First-principles data

Compound  Space group  Theory  Result
Li$_{5}$CrMn$_{3}$Sb$_{4}$  Cm  r²SCAN  volume 21 Å³ per atom
Sr$_{3}$BiO$_{3}$Br$_{3}$  Cm  HSEsol  net moment 0.0 μB per atom
InGa$_{2}$AlSb$_{4}$  I$\bar{4}$  r²SCAN  volume 30 Å³ per atom
NaLaCu2P2  P63/mmc  r²SCAN  net moment 0.0 μB per atom